r²SCAN run on CaAg₂In₅ [#71] (remark: metallic, and in good metals electrons carry most of the heat) finished: bulk-to-shear modulus ratio = 2.87, vl = 3.34 km/s, S-wave velocity VS = 1.63 km/s, mean acoustic wave velocity = 1.83 km/s, TD = 188 K, lower limit of lattice thermal conductivity = 0.44 W/m·K
r²SCAN run on NbV₂Ga [#123] (remark: metallic, and in good metals electrons carry most of the heat) finished: bulk-to-shear modulus ratio = 1.65, vl = 5.87 km/s, S-wave velocity VS = 3.40 km/s, mean acoustic wave velocity = 3.77 km/s, TD = 453 K, lower limit of lattice thermal conductivity = 1.1 W/m·K
r²SCAN run on CaY₂Pd₂ [#127] (remark: metallic, and in good metals electrons carry most of the heat) finished: bulk-to-shear modulus ratio = 4.28, vl = 3.87 km/s, S-wave velocity VS = 1.63 km/s, mean acoustic wave velocity = 1.85 km/s, TD = 190 K, lower limit of lattice thermal conductivity = 0.47 W/m·K
r²SCAN run on Re₂C [#194] (remark: metallic, and in good metals electrons carry most of the heat) finished: bulk-to-shear modulus ratio = 1.51, vl = 6.59 km/s, S-wave velocity VS = 3.91 km/s, mean acoustic wave velocity = 4.33 km/s, TD = 571 K, lower limit of lattice thermal conductivity = 1.6 W/m·K
r²SCAN run on Y3Mg3PtGa2 [P-62m] (remark: metallic, and in good metals electrons carry most of the heat) finished: bulk-to-shear modulus ratio = 1.63, vl = 4.81 km/s, S-wave velocity VS = 2.80 km/s, mean acoustic wave velocity = 3.10 km/s, TD = 329 K, lower limit of lattice thermal conductivity = 0.73 W/m·K
r²SCAN run on Ga₂GeO₅ [#58] finished: bulk-to-shear modulus ratio = 2.11, vl = 6.62 km/s, S-wave velocity VS = 3.57 km/s, mean acoustic wave velocity = 3.98 km/s, TD = 514 K, lower limit of lattice thermal conductivity = 1.4 W/m·K
r²SCAN run on YRu2 [P63/mmc] (remark: metallic, and in good metals electrons carry most of the heat) finished: bulk-to-shear modulus ratio = 4.38, vl = 5.02 km/s, S-wave velocity VS = 2.10 km/s, mean acoustic wave velocity = 2.37 km/s, TD = 272 K, lower limit of lattice thermal conductivity = 0.76 W/m·K
r²SCAN run on Ta6WFe [I4/mmm] (remark: metallic, and in good metals electrons carry most of the heat) finished: bulk-to-shear modulus ratio = 2.64, vl = 4.40 km/s, S-wave velocity VS = 2.21 km/s, mean acoustic wave velocity = 2.48 km/s, TD = 287 K, lower limit of lattice thermal conductivity = 0.75 W/m·K